Simulation summary

compound, symmetry, expt., method, E_form [eV per atom]
AlPO4, "P2_1/c, no. 14", "AlPO4 (phase not stated): formation enthalpy = -1733.8 kJ/mol (single crystal, 298 K)", r2SCAN, -2.7
ScTiPt2, "P4/mmm, no. 123", -, r2SCAN, -1.1
ZnAl2Se4, P-42c, -, r2SCAN, -0.9
BiSc3Te6, "P2/m, no. 10", -, r2SCAN+rVV10, -1.1
In2RuMoSe6, P1, -, r2SCAN+rVV10, -0.6
BaWC2, "Pbca, no. 61", -, r2SCAN+rVV10, 0.1
MnFeF5, "Cmcm, no. 63", -, r2SCAN+U, -2.7
Na2FeRh3O7, "P6_3/mmc, no. 194", -, r2SCAN+U, -1.4
Sr3MgGeP4, "P2_12_12_1, no. 19", -, r2SCAN, -1.0
KNaNpO3, "Pmma, no. 51", -, r2SCAN, -2.4
CuGa2RhS5, "Cm, no. 8", -, r2SCAN+rVV10, -0.7
wurtzite BeS, -, "BeS (zincblende, F-43m): formation enthalpy = -56 kcal/mol, or -1.21 eV/atom (298.15 K, solution calorimetry)", r2SCAN, -1.2
CrBi3As, P4/nmm, -, r2SCAN+rVV10, 0.0
Ti4NiBe3, "Im-3m, no. 229", -, r2SCAN, -0.2
Bi4O5S, "P2_1, no. 4", -, r2SCAN+rVV10, -1.1
Sc2SbTe5, "Pm, no. 6", -, r2SCAN+rVV10, -0.9
MgNiFeRuO6, "R3, no. 146", -, r2SCAN, -1.6
WSe5, P1, -, r2SCAN+rVV10, -0.3
FeCo2, P-3m1, -, r2SCAN, -0.1
KSr5Ti4V2N12, P4mm, -, PBEsol, -1.3
La2NbAg, "P4/nmm, no. 129", -, r2SCAN, 0.0
Bi2CuInO6, "Pbam, no. 55", -, r2SCAN+rVV10, -1.3
Co3WN5, "P3m1, no. 156", -, r2SCAN, 0.0
AuGeSe3, Pbcn, -, r2SCAN+rVV10, -0.2